Relaxed structures from a DFT study of these cases:
- interstitial W in NiSi2 (Fm-3m)
- W on Ni's site in NiSi2 (Fm-3m)
- W on Si's site in NiSi2 (Fm-3m)
- interstitial W next to a vacancy of Si in NiSi2 (Fm-3m)

They can include metastable forms and reference structures, such as a clean host or a free molecule. Learned potentials proposed many of the starting structures, and made any amorphous part.

A periodic cell (Ni64Si127W), relaxed in r2SCAN:
192
Lattice="0 10.7726 10.7726 10.7726 0 10.7726 10.7726 10.7726 0" pbc="T T T"
Ni 5.383 5.383 0.003
Si 9.342 9.342 1.241
Si 4.023 4.023 1.345
Si 6.72 6.72 1.347
Ni 5.391 2.699 2.696
Ni 2.699 5.391 2.696
Ni 8.077 5.386 2.691
Ni 5.386 8.077 2.691
W 10.726 10.726 2.74
Si 4.05 1.348 4.032
Si 4.047 4.047 4.028
Si 6.732 4.04 4.036
Si 1.348 4.05 4.032
Si 4.04 6.732 4.036
Si 6.727 6.727 4.037
Si 9.424 6.726 4.042
Si 6.726 9.424 4.042
Si 12.23 12.23 3.995
Si 9.34 9.34 4.125
Si 12.224 9.342 4.124
Si 9.342 12.224 4.124
Ni 5.394 0 5.395
Ni 2.728 2.728 5.399
Ni 8.08 2.697 5.386
Ni 0 5.394 5.395
Ni 5.39 5.39 5.384
Ni 10.774 5.386 5.389
Ni 8.047 8.047 5.418
Ni 2.697 8.08 5.386
Ni 5.386 10.774 5.389
Ni 10.788 10.788 5.474
Si 6.734 1.349 6.732
Si 6.736 4.042 6.73
Si 9.43 4.04 6.734
Si 4.054 4.054 6.737
Si 1.349 6.734 6.732
Si 4.042 6.736 6.73
Si 6.72 6.72 6.745
Si 9.429 6.727 6.739
Si 12.119 6.72 6.746
Si 4.04 9.43 6.734
Si 6.727 9.429 6.739
Si 9.424 9.424 6.74
Si 12.133 9.421 6.738
Si 14.823 9.423 6.741
Si 6.72 12.119 6.746
Si 9.421 12.133 6.738
Si 12.138 12.138 6.713
Si 14.82 12.126 6.731
Si 9.423 14.823 6.741
Si 12.126 14.82 6.731
Ni 8.071 0 8.072
Ni 5.39 2.7 8.075
Ni 10.77 2.699 8.074
Ni 2.7 5.39 8.075
Ni 8.082 5.39 8.076
Ni 13.463 5.383 8.082
Ni 0 8.071 8.072
Ni 5.39 8.082 8.076
Ni 10.774 8.077 8.08
Ni 16.156 8.073 8.082
Ni 2.699 10.77 8.074
Ni 8.077 10.774 8.08
Ni 13.476 10.777 8.077
Ni 5.383 13.463 8.082
Ni 10.777 13.476 8.077
Ni 8.073 16.156 8.082
Si 9.433 1.348 9.415
Si 9.437 4.047 9.419
Si 12.121 4.023 9.443
Si 6.729 4.054 9.412
Si 4.054 6.729 9.412
Si 6.736 6.736 9.424
Si 9.43 6.732 9.425
Si 12.117 6.725 9.427
Si 14.808 6.722 9.43
Si 1.348 9.433 9.415
Si 4.047 9.437 9.419
Si 6.732 9.43 9.425
Si 9.427 9.427 9.423
Si 12.124 9.427 9.422
Si 14.813 9.427 9.426
Si 17.497 9.423 9.416
Si 4.023 12.121 9.443
Si 6.725 12.117 9.427
Si 9.427 12.124 9.422
Si 12.123 12.123 9.417
Si 14.818 12.123 9.42
Si 17.508 12.126 9.418
Si 6.722 14.808 9.43
Si 9.427 14.813 9.426
Si 12.123 14.818 9.42
Si 14.816 14.816 9.423
Si 9.423 17.497 9.416
Si 12.126 17.508 9.418
Ni 8.067 2.728 10.738
Ni 2.728 8.067 10.738
Ni 5.39 5.39 10.766
Ni 10.77 5.391 10.767
Ni 8.08 8.08 10.768
Ni 13.466 8.073 10.772
Ni 5.391 10.77 10.767
Ni 10.775 10.775 10.767
Ni 16.162 10.777 10.763
Ni 8.073 13.466 10.772
Ni 13.471 13.471 10.768
Ni 10.777 16.162 10.763
Si 20.244 12.23 12.008
Si 12.23 20.244 12.008
Si 12.122 3.95 12.117
Si 9.433 4.05 12.118
Si 6.734 6.734 12.117
Si 9.427 6.731 12.116
Si 12.121 6.698 12.118
Si 14.811 6.725 12.121
Si 4.05 9.433 12.118
Si 6.731 9.427 12.116
Si 9.427 9.427 12.116
Si 12.121 9.42 12.117
Si 14.816 9.427 12.115
Si 17.5 9.421 12.105
Si 3.95 12.122 12.117
Si 6.698 12.121 12.118
Si 9.42 12.121 12.117
Si 12.123 12.123 12.116
Si 14.822 12.123 12.116
Si 17.526 12.138 12.101
Si 6.725 14.811 12.121
Si 9.427 14.816 12.115
Si 12.123 14.822 12.116
Si 14.818 14.818 12.115
Si 17.508 14.82 12.112
Si 9.421 17.5 12.105
Si 12.138 17.526 12.101
Si 14.82 17.508 12.112
Ni 8.071 5.394 13.466
Ni 5.394 8.071 13.466
Ni 10.775 8.073 13.464
Ni 8.073 10.775 13.464
Ni 13.472 10.775 13.464
Ni 18.765 10.788 13.45
Ni 10.775 13.472 13.464
Ni 16.162 13.476 13.462
Ni 21.489 13.56 13.523
Ni 13.476 16.162 13.462
Ni 10.788 18.765 13.45
Ni 13.56 21.489 13.523
Si 9.426 6.732 14.813
Si 12.122 6.731 14.811
Si 6.732 9.426 14.813
Si 9.425 9.425 14.813
Si 12.122 9.427 14.812
Si 14.815 9.427 14.812
Si 6.731 12.122 14.811
Si 9.427 12.122 14.812
Si 12.121 12.121 14.818
Si 14.816 12.124 14.812
Si 17.5 12.133 14.817
Si 9.427 14.815 14.812
Si 12.124 14.816 14.812
Si 14.813 14.813 14.812
Si 17.497 14.823 14.815
Si 20.17 14.834 14.841
Si 12.133 17.5 14.817
Si 14.823 17.497 14.815
Si 17.502 17.502 14.814
Si 14.834 20.17 14.841
Ni 10.775 10.775 16.166
Ni 13.466 13.466 16.166
Ni 18.802 13.504 16.209
Ni 16.156 16.156 16.166
Ni 13.504 18.802 16.209
Ni 18.848 18.848 16.163
Si 9.426 9.426 17.506
Si 12.122 9.427 17.507
Si 9.427 12.122 17.507
Si 12.121 12.121 17.54
Si 14.811 12.117 17.513
Si 12.117 14.811 17.513
Si 14.808 14.808 17.516
Si 17.482 14.826 17.529
Si 14.826 17.482 17.529
Si 17.504 17.504 17.507
Si 20.197 17.502 17.509
Si 17.502 20.197 17.509
Si 14.818 14.818 20.193
Si 17.482 17.482 20.185
Si 20.17 20.17 20.177
Si 12.122 12.122 20.288
Ni 13.513 13.513 21.498
Ni 18.802 18.802 21.507
Ni 21.489 21.489 21.451
